Computed values

Q: What does DFT-LDA give for SnO2 (P6222)?
A: The average electron effective mass is 0.38 mₑ.
In experiments on SnO2 (rutile, P42/mnm), the electron mass is 0.24 m_e.

Task: estimate the DFT-LDA result for MgZnGe2O6 (R3).
Answer: average electron effective mass 0.29 mₑ

Q: What does r²SCAN give for KBiHf2O6 (Amm2) (at a pressure of 10 GPa)?
A: The average electron effective mass is 1.06 mₑ.

Q: What does GGA-PBEsol give for Mg3CdZn2O6 (P3m1) (at a pressure of 5 GPa)?
A: The average electron effective mass is 0.31 mₑ.

Task: estimate the DFT-LDA result for ordered Sn0.5Si0.5O2 (C2/m) (+1% biaxial strain parallel to (100)).
Answer: average electron effective mass 0.54 mₑ

Task: estimate the WC result for Ge2CO6 (C2) (under +3% shear between [010] and [100]).
Answer: average electron effective mass 0.56 mₑ

Task: estimate the GGA-PBE result for KFeCr2O8 (C2/m) (-1% biaxial strain parallel to (001)) (remark: doubtful).
Answer: average electron effective mass 1.09 mₑ

Task: estimate the GGA-PBE result for α-GaPO4 (P3121).
Answer: average electron effective mass 0.52 mₑ

Task: estimate the mBJ result for ordered CdSe0.25Te0.75 (Cm) (-2.4% biaxial strain parallel to (100)).
Answer: average electron effective mass 0.16 mₑ

Q: What does r²SCAN give for Cs3CdBr5 (I4/mcm)?
A: The average electron effective mass is 0.49 mₑ.

Task: estimate the WC result for Ba2ZrSnO6 (P4/mmm) (uniaxial strain ε = -0.5% along [100]).
Answer: average electron effective mass 0.30 mₑ

Q: What does optB88-vdW give for ZrO2 (Pbcn)?
A: The average electron effective mass is 1.65 mₑ.

Task: estimate the GLLB-SC result for ordered In0.25Al0.75Sb (Amm2) (uniaxial strain ε = +2% along [001]) (remark: doubtful).
Answer: average electron effective mass 0.16 mₑ

Q: What does rev-vdW-DF2 give for SrGeF2I2 (R-3m) (remark: doubtful)?
A: The average electron effective mass is 0.48 mₑ.

Q: What does PBE+D3(BJ) give for SbSI (Pnma)?
A: The average electron effective mass is 0.33 mₑ.

Task: estimate the mBJ result for Sn3Si2GeS12 (P1) (remark: doubtful).
Answer: average electron effective mass 1.35 mₑ

Task: estimate the PBE+D3(BJ) result for MgCd2HgTe4 (Cm) (+2.4% uniaxial strain along [001], other dimensions held).
Answer: average electron effective mass 0.07 mₑ

Q: What does GGA-PBE give for ordered AlSb0.5As0.5 (P-4m2)?
A: The average electron effective mass is 0.11 mₑ.

Task: estimate the GGA-PBEsol result for BaCaTi2O6 (Fm-3m) (+1.5% (111) biaxial strain, out-of-plane dimension fixed) (remark: doubtful: the result may have an error that comes from the set-up or the analysis).
Answer: average electron effective mass 0.57 mₑ

Q: What does TPSS give for YInN2 (R-3m) (at the lattice parameters of ScInN2)?
A: The average electron effective mass is 0.52 mₑ.

Q: What does optB86b-vdW give for WMoS2Se2 (P3m1) (+1.5% biaxial strain parallel to (0001)) (remark: doubtful)?
A: The average electron effective mass is 0.61 mₑ.

Task: estimate the r²SCAN result for Li6SbBi (R-3m) (+1% biaxial strain in the (0001) plane).
Answer: average electron effective mass 0.34 mₑ

Q: What does LAK give for ScBN2 (P3m1)?
A: The average electron effective mass is 0.27 mₑ.

Task: estimate the PBE+D3 result for cubic Cs2AgSbBr6.
Answer: average electron effective mass 0.27 mₑ